Computed values

## Mg3BeSeTe3 (space group Cm)
r2SCAN meta-GGA results
static relative permittivity: 8.0

## InLiNa2Br2Cl4 (space group P1), uniaxial [100] strain of +0.8%
DFT (PBEsol) results
static relative permittivity: 6.7

## Ti2Pd2GeSi (space group R3m), +2.4% biaxial strain in the (0001) plane
r2SCAN meta-GGA results
remark: doubtful
static relative permittivity: 25.8

## HgBa2O2Cl2 (space group C2/m)
DFT (PBEsol) results
static relative permittivity: 11.3

## barium aluminate (BaAl2O4) (space group Ama2), (001) plane strained biaxially by +2%
DFT (PBEsol) results
static relative permittivity: 13.7

## RhNaS2 (space group R-3m)
r2SCAN+D3(BJ)-ATM results
static relative permittivity: 12.5

## RbY2TlS4 (space group P-6m2)
DFT (PBEsol) results
static relative permittivity: 14.9

## rock salt barium oxide (space group Fm-3m), at a pressure of 2 GPa
DFT (PBEsol) results
static relative permittivity: 79.4
measured: BaO (Fm-3m) at ambient pressure: static permittivity = 32.8